Mn<sub>3</sub>FeSi<sub>4</sub> (space group R3); r²SCAN; magnetic moment: 0.90 μ_B/atom
Cd<sub>14</sub>SnTe<sub>16</sub> (space group I-42m); r2SCAN+rVV10; magnetic moment: 0.00 μ_B/atom
Cs<sub>3</sub>Na<sub>9</sub>(BO<sub>3</sub>)<sub>4</sub> (space group Cm); r²SCAN; magnetic moment: 0.00 μ_B/atom
KLu<sub>2</sub>CuS<sub>4</sub> (space group Cmcm); r²SCAN; magnetic moment: 0.00 μ_B/atom
ZrSe3 (space group P21/m); optB86b-vdW; magnetic moment: 0.00 μ_B/atom
SrLaScGeO<sub>6</sub> (space group R3); r²SCAN; magnetic moment: 0.00 μ_B/atom
PdGaF<sub>7</sub> (space group Cmcm); r2SCAN+rVV10; magnetic moment: 0.00 μ_B/atom
RbSn<sub>12</sub>Te<sub>12</sub>I (space group R-3); r2SCAN+rVV10; magnetic moment: 0.00 μ_B/atom